{"formula": "MgTa7O12", "sg": "R3, no. 146", "xc": "DFT (PBEsol)", "heat of formation [eV per atom]": -2.52}
{"formula": "Li2BC9", "sg": "Amm2, no. 38", "xc": "DFT (r2SCAN)", "r2SCAN square-wire resistivity ρ (w = 8 nm, T = 300 K) [μΩ·cm]": 18.2}
{"formula": "ordered Mg0.75Zn0.25O", "sg": "Pm-3m, no. 221", "xc": "DFT (r2SCAN)", "electronic contribution to the dielectric constant from r2SCAN": 3.43}
{"formula": "ordered Ga0.5Al0.5Ge0.5Si0.5As", "sg": "P63mc, no. 186", "xc": "HSE06 with spin-orbit coupling where it matters, over all directions", "conduction-band effective mass [mₑ]": 0.34}